Simulation summary

crystal, space group, method, remark, formation energy [eV/atom]
tetragonal BiSeY, P4/nmm, AM05, doubtful: it includes the strain energy of another functional's geometry, -1.26